First-principles data

Formula & Space group & Method & Atomic volume [Å^3/atom] \\
\hline
tetragonal Cs$_2$ZnSnTe$_4$ & I$\bar{4}$2m & r2SCAN+D3(BJ)+SOC & 38 \\
monoclinic CoRhPtAl$_4$ & C2/m & SevenNet-l3i5 (machine-learned potential) & 14 \\
orthorhombic YGa$_2$AlN$_4$ & Pmm2 & PET-OMAD-S (machine-learned potential) & 13 \\
tetragonal Nb$_2$Cu & P4/nmm & r2SCAN & 16 \\
rhombohedral HgZnO$_2$ & R$\bar{3}$m & r2SCAN & 13 \\
Ca2ScBiO6 & P21/c & PBEsol & 13 \\
tetragonal Al$_5$As$_4$Bi & I$\bar{4}$ & PBEsol & 24 \\
orthorhombic Sr$_3$CaAu$_8$Al$_4$ & Imm2 & PBEsol & 22 \\
SrMg4Ag2 & P42/mnm & r2SCAN & 24 \\
LiCdInTe3 & P1 & PBEsol & 33 \\
KRhF6 & R-3m & r2SCAN & 15 \\
orthorhombic W$_3$CrB$_4$ & Imm2 & PBEsol & 10 \\
orthorhombic Mg$_2$HgZn$_2$Te$_5$ & Imm2 & r2SCAN+rVV10 & 31 \\
monoclinic HfZr$_5$P$_2$As$_2$ & Cm & HSE06 & 20 \\
monoclinic Sr$_2$Cu$_2$In$_2$Se$_3$S$_3$ & Cm & PET-OMat-S (machine-learned potential) & 23 \\
tetragonal PdCoGe & P4/nmm & r2SCAN & 14 \\